When the complex formed by a silicon substitutional on aluminum and a sulfur substitutional on nitrogen (Si_Al–S_N) in 2H-aluminum nitride (charge +1, spin 1/2, about Cs symmetry, nucleus: Al with 4 N at 1.87 to 1.90 Å, 4.94 Å from the atom with the most spin, mean of 2 alike) is calculated with r2SCAN on HSE06 geometries, the e²qQ/h of ²⁷Al is 1.92 MHz and the local spin population from Voronoi analysis is 0.007 electrons. When a manganese substitutional on aluminum (Mn_Al) in alpha-aluminum oxide (charge -1, spin 5/2, about C3 symmetry, nucleus: Al with 6 O at 1.90 to 1.93 Å, 2.76 Å from the atom with the most spin) is calculated with r2SCAN on HSE06 geometries, the e²qQ/h of ²⁷Al is 1.13 MHz and the local spin population from Voronoi analysis is 0.000 electrons.